PBEsol predicts that cesium nitride (CsN₂) in #139 has a density of states within about 0.2 eV of the Fermi level of 0.624 states/eV per atom, a mean Fermi velocity of 3.822 10⁵ m/s, a Drude plasma energy (mean over directions) of 3.487 eV, a Drude plasma energy (in the basal plane) of 2.991 eV, a Drude plasma energy (along c) of 4.312 eV and a resistivity times mean free path, ρλ (mean over directions) of 18.19 10⁻¹⁶ Ω m².